Simulation summary

tin platinum telluride SnPtTe4 in C2/m, No. 12 by DFT (PBE) => electronic density of states near the Fermi level (within about 0.2 eV) 0.421 states/eV per atom
calcium cobalt arsenide CaCo2As2, (101)-oriented slab, about 11 Å thick (on the ordered crystal's own axes) by rVV10 => electronic density of states near the Fermi level (within about 0.2 eV) 0.677 states/eV per atom, electron spin polarization in an energy window around EF 12.70 %, largest on-site spin moment 0.241 μB